DFT results

Formula, Space group, Functional, Remark, Result
MoTa2N3, P-62c, PET-OMat-S (machine-learned potential), -, single-crystal elastic constant C44 163.7 GPa; Poisson's ratio νH in the Hill approximation 0.294; longitudinal wave velocity of the polycrystalline aggregate 6.395 km/s; S-wave velocity of the polycrystalline material 3.454 km/s; elastic-constant Debye temperature TD 511.1 K
La4Sr2BaO9, R3, MACE-MPA-0 (machine-learned potential), -, single-crystal elastic constant C44 11.95 GPa; maximum zone-centre phonon frequency ω_max of the modelled cell 582.5 cm⁻¹; excess enthalpy over a mechanical mixture of R3 Ba3La4O9 and R3 Sr3La4O9 -0.232 meV per atom; Poisson's ratio νH in the Hill approximation 0.380; longitudinal wave velocity of the polycrystalline aggregate 4.563 km/s; S-wave velocity of the polycrystalline material 2.007 km/s
HgCdSeTe, R3m, DFT-PBEsol, -, single-crystal elastic constant C44 12.16 GPa; Poisson's ratio νH in the Hill approximation 0.360; longitudinal wave velocity of the polycrystalline aggregate 3.075 km/s; S-wave velocity of the polycrystalline material 1.438 km/s; elastic-constant Debye temperature TD 152.7 K
BiPbPtO6, P312, MACE-MPA-0 (machine-learned potential), -, single-crystal elastic constant C44 33.58 GPa; Poisson's ratio νH in the Hill approximation 0.234; longitudinal wave velocity of the polycrystalline aggregate 3.270 km/s; S-wave velocity of the polycrystalline material 1.928 km/s; elastic-constant Debye temperature TD 258.3 K
CoGeN2, P63/mmc, MACE-MPA-0 (machine-learned potential), doubtful: it relaxed to a cell whose proportions differ from the given one's by over 8%, single-crystal elastic constant C44 63.34 GPa; Poisson's ratio νH in the Hill approximation 0.313; longitudinal wave velocity of the polycrystalline aggregate 4.680 km/s; S-wave velocity of the polycrystalline material 2.442 km/s; elastic-constant Debye temperature TD 377.1 K
TaNb2ZrS8, P3m1, rVV10, -, single-crystal elastic constant C44 4.44 GPa; Poisson's ratio νH in the Hill approximation 0.321
TaVMoRh, F-43m, DFT-PBEsol, -, single-crystal elastic constant C44 91.43 GPa; isotropically averaged Drude plasma energy 4.364 eV; direction-averaged resistivity scaling figure of merit (ρ0λ) 8.664 10⁻¹⁶ Ω m²; Poisson's ratio νH in the Hill approximation 0.328; longitudinal wave velocity of the polycrystalline aggregate 5.594 km/s; S-wave velocity of the polycrystalline material 2.830 km/s
AlGa2In2As5, I-4m2, PET-OMAD-S (machine-learned potential), -, single-crystal elastic constant C44 38.78 GPa; Poisson's ratio νH in the Hill approximation 0.286; Vickers hardness (empirical model) 4.499 GPa; longitudinal wave velocity of the polycrystalline aggregate 4.398 km/s; S-wave velocity of the polycrystalline material 2.406 km/s; elastic-constant Debye temperature TD 273.6 K
ZrIrLiAl, F-43m, DFT-HSE06, -, single-crystal elastic constant C44 81.18 GPa; Poisson's ratio νH in the Hill approximation 0.304; longitudinal wave velocity of the polycrystalline aggregate 5.288 km/s; S-wave velocity of the polycrystalline material 2.805 km/s; elastic-constant Debye temperature TD 374.5 K
Zn2Li2Ca3P4, P-3m1, PET-OMat-S (machine-learned potential), -, single-crystal elastic constant C44 39.63 GPa; Poisson's ratio νH in the Hill approximation 0.204; longitudinal wave velocity of the polycrystalline aggregate 6.099 km/s; S-wave velocity of the polycrystalline material 3.720 km/s; elastic-constant Debye temperature TD 455.7 K
IrMo2Si3, P4/mmm, PET-OMat-S (machine-learned potential), -, single-crystal elastic constant C44 60.72 GPa; Poisson's ratio νH in the Hill approximation 0.376; longitudinal wave velocity of the polycrystalline aggregate 5.577 km/s; S-wave velocity of the polycrystalline material 2.489 km/s; elastic-constant Debye temperature TD 348.5 K
Cd5S2Se2Te, R3m, DFT-PBEsol, -, single-crystal elastic constant C44 12.91 GPa; Poisson's ratio νH in the Hill approximation 0.366; longitudinal wave velocity of the polycrystalline aggregate 3.641 km/s; S-wave velocity of the polycrystalline material 1.672 km/s; elastic-constant Debye temperature TD 185.1 K